First-principles data

| Compound | Symmetry | Functional | V/N [Å³ per atom] |
|---|---|---|---|
| Lu2PtCoSb2 | R3m, #160 | DFT (PBEsol) | 21 |
| Zn2TeS | P-4m2, #115 | DFT (PBE) | 25 |
| wurtzite AlP | P63mc | SevenNet-l3i5 (machine-learned potential) | 21 |
| Pd2InSb | Pmn21 | PET-OMat-S (machine-learned potential) | 20 |